Within r2SCAN, the (0001) surface of Ni2GaBi2 in P-3m1 (no spin) is found to have an E_surf of 0.08 J m⁻².

Within r2SCAN, the (11-20) facet of B1 Li1 Pt3 in P-62m is found to have an E_surf of 1.41 J m⁻².

Within PBE, the (10-10) facet of NiAs-type ScTe is found to have an E_surf of 0.57 J m⁻².

Within r2SCAN, the (110) facet of Ac1 Al1 Cu1 Si2 in I4mm is found to have an E_surf of 0.98 J m⁻².

The (10-10) surface of Au in P63/mmc (another cut) was studied in r2SCAN, where its E_surf equals 1.00 J m⁻². In the lab, Au (fcc, Fm-3m) shows a mean surface energy of 1.4 J/m².

The (411) facet of α-Ta5Si3 in I4/mcm was studied in r2SCAN, where its E_surf equals 2.60 J m⁻².

Within r2SCAN+rVV10, the (11-22) facet of K1 P1 Zn1 in P6_3/mmc is found to have an E_surf of 0.69 J m⁻².

The (20-21) surface of AcRh3B2 in P6/mmm was studied in r2SCAN, where its E_surf equals 1.36 J m⁻².

The (111) facet of Lu1 Ni1 Si3 in Cmmm (no spin) was studied in r2SCAN, where its E_surf equals 1.58 J m⁻².

The (02-21) facet of As6 Re4 Se3 in R3m was studied in r2SCAN, where its E_surf equals 1.03 J m⁻².

Within PBE, the (001) facet of La5 Si3 in I4/mcm is found to have an E_surf of 0.72 J m⁻².

Within r2SCAN+rVV10, the (111) facet of Li1 Mg1 Pt1 Sb1 in F-43m is found to have an E_surf of 0.75 J m⁻².

Within PBE, the (10-10) facet of Cs1 Pt5 in P6/mmm is found to have an E_surf of 0.64 J m⁻².

Within r2SCAN+rVV10, the (011) facet of Ag2 La1 in Imma is found to have an E_surf of 1.02 J m⁻².

Within PBE, the (001) facet of Ca1 Sc1 Sn1 in I4/mmm is found to have an E_surf of 0.44 J m⁻².

Within r2SCAN+rVV10, the (001) surface of Ga2HfZrSe2 in P4mm is found to have an E_surf of 0.55 J m⁻².

Within r2SCAN, the (01-13) facet of H2 La2 Rb1 S2 in P-3m1 is found to have an E_surf of 0.56 J m⁻².

Within PBE, the (010) facet of Ca1 Ir3 La2 Sn3 in Amm2 is found to have an E_surf of 0.99 J m⁻².

The (10-12) surface of Mg2BeF6 in P-31m was studied in r2SCAN, where its E_surf equals 0.16 J m⁻².

The (110) surface of Ca3Mg in Pm-3m (another cut) was studied in PBE, where its E_surf equals 0.57 J m⁻².

Within PBE, the (10-10) surface of Ba5Bi3 in P63/mcm is found to have an E_surf of 0.44 J m⁻².

Within PBE, the (11-20) surface of YOs3B2 in P6/mmm is found to have an E_surf of 2.43 J m⁻².

The (010) facet of Ga3 Hf2 in Fdd2 was studied in r2SCAN, where its E_surf equals 1.95 J m⁻².

Within r2SCAN+rVV10, the (22-1) surface of VOF3 in Cc is found to have an E_surf of 0.24 J m⁻².

Within r2SCAN, the (100) facet of Cu1 Pt1 in Pm-3m is found to have an E_surf of 2.10 J m⁻².

The (130) facet of Be1 F3 In1 in Pbcm was studied in r2SCAN+rVV10 (remark: perhaps lowered by a distortion), where its E_surf equals 0.31 J m⁻².

The (101) facet of L10 TiGa was studied in r2SCAN+rVV10, where its E_surf equals 1.94 J m⁻².

The (102) facet of F1 N1 Th1 in P4/nmm was studied in r2SCAN+D4, where its E_surf equals 0.84 J m⁻².

The (10-11) facet of Ba3 Se3 Te2 Y1 in P6_3/mcm was studied in r2SCAN+rVV10, where its E_surf equals 0.68 J m⁻².

The (111) facet of Be2 Re1 in Fd-3m was studied in PBE, where its E_surf equals 2.79 J m⁻².

Within r2SCAN, the (10-11) facet of Li1 P1 Pt3 in P-62m is found to have an E_surf of 1.30 J m⁻².

The (0001) facet of Ca1 Cl6 Mg2 in P-31m was studied in r2SCAN+rVV10, where its E_surf equals 0.09 J m⁻².